{"compound": "cubic Pt", "space_group": "Fm-3m", "system": "step running along the [010] direction on the (100) facet, non-reconstructed (701) vicinal slab, 1 ML step height, 13.7 Å terrace width", "method": "r2SCAN+rVV10 on rescaled PBEsol geometries", "remark": "this method missed its lab check", "step formation energy per period [meV]": 222, "step formation energy per length [meV/Å]": 56.5}
{"compound": "hexagonal Ti", "space_group": "P63/mmc", "system": "non-close-packed step running along [1-100] on the (0001) surface, average of the two alternating single-layer steps on the unreconstructed stepped (11-29) surface with 6.5 Å wide terraces", "method": "r2SCAN+rVV10 on rescaled PBEsol geometries", "remark": "this method missed its lab check; run without spin, though a magnetic state lies lower", "step formation energy per period [meV]": 492, "step formation energy per length [meV/Å]": 97.0}
{"compound": "W", "space_group": "Im-3m", "system": "step along [010] on the (100) surface, unreconstructed, one layer high, from the vicinal (701) surface with terraces 11.1 Å wide", "method": "PBEsol", "remark": "the same calculation in r2SCAN+rVV10 missed its lab check; not converged with the slab's thickness or the k-mesh; the unreconstructed terrace may be unstable against steps", "step formation energy per period [meV]": -51, "step formation energy per length [meV/Å]": -16.3}
{"compound": "cubic Ni", "space_group": "Fm-3m", "system": "B step edge (close-packed, triangular microfacet) on the (111) face, non-reconstructed (221) vicinal slab, 1 ML step height, 7.1 Å terrace width", "method": "PBEsol", "remark": "the same calculation in r2SCAN+rVV10 missed its lab check", "step formation energy per period [meV]": 420, "step formation energy per length [meV/Å]": 171.7}
{"compound": "hexagonal Co", "space_group": "P63/mmc", "system": "step running along the [0001] direction on the (10-10) facet, vicinal surface: (4-1-30), unreconstructed, step height: one layer, terrace width: 8.6 Å, terrace termination: short d_12, edge termination: 2nd lowest PBEsol energy, min. CN: 5 (Co)", "method": "RPBE on rescaled PBEsol geometries", "remark": "the same calculation in r2SCAN+rVV10 missed its lab check", "step formation energy per period [meV]": 906, "step formation energy per length [meV/Å]": 222.8}